Calculated properties

## metal-to-metal interface of bcc Mo(110) with an interfacial N dose of 12.5 × 10¹⁴ at/cm², layers listed bottom to top, close-packed directions aligned
r²SCAN results
remark: an idealized interface
q_Bader(N), interlayer average: -1.43 e
shortest nitrogen-molybdenum distance: 2.10 angstrom

## CsCl-type NiAl(110) / about 10 Å of melt-quenched Ti3SiN4 / CsCl-type NiAl(110) junction, ground state among 3 small samples only, first-named layer at the bottom, close-packed rows parallel across the stack
r²SCAN results
remark: a learned potential made the glass
q_Bader(N), interlayer average: -1.82 e
q_Bader(Si), interlayer average: 1.36 e
q_Bader(Ti), interlayer average: 1.81 e

## C11b MoSi2(110) / about 10 Å of melt-quenched TiN / C11b MoSi2(110) junction, ground state among 3 small samples only, first-named layer at the bottom, close-packed rows parallel across the stack
r²SCAN results
remark: a learned potential made the glass
q_Bader(N), interlayer average: -1.69 e
q_Bader(Ti), interlayer average: 1.73 e

## fcc Rh(111) / ≈15 Å melt-quenched a-TiN / fcc Rh(111), lowest in energy of 3 small cells sampled, bottom-to-top listing, close-packed rows in parallel, both electrodes aligned
r²SCAN results
remark: a learned potential made the glass; the film is partly ordered
q_Bader(N), interlayer average: -1.63 e
q_Bader(Ti), interlayer average: 1.79 e

## the bcc W(110) / 7 N atoms per nm² / fcc Cu(111) junction, listed from the bottom up, matched at 14:18 surface cells, strained by up to 1.3%, each crystal's close-packed rows turned from the last one's by 6°
r²SCAN results
remark: an idealized interface; a lower structure may exist
q_Bader(N), interlayer average: -1.39 e
shortest nitrogen-copper distance: 1.89 angstrom
shortest nitrogen-tungsten distance: 2.00 angstrom

## fcc Cu(111) / ≈10 Å melt-quenched a-W₂N / fcc Cu(111), minimum-energy sample among 3 small ones, layers listed bottom up, close-packed directions aligned, leads in twin orientation
r²SCAN results
remark: a learned potential made the glass
q_Bader(N), interlayer average: -1.53 e
q_Bader(W), interlayer average: 0.81 e

## the MnP-type NiSi(010) / about 5 Å of melt-quenched TiN / MnP-type NiSi(010) junction, the lowest in energy of 3 small samples, listed from the bottom up, close-packed rows parallel
r²SCAN results
remark: a learned potential made the glass; the film has reacted with the leads
q_Bader(N), interlayer average: -1.74 e
q_Bader(Ti), interlayer average: 1.71 e

## the CsCl-type RuAl(110) / about 10 Å of melt-quenched TiN / CsCl-type RuAl(110) junction, the lowest in energy of 3 small samples, listed from the bottom up, close-packed rows parallel
r²SCAN results
remark: a learned potential made the glass
q_Bader(N), interlayer average: -1.69 e
q_Bader(Ti), interlayer average: 1.72 e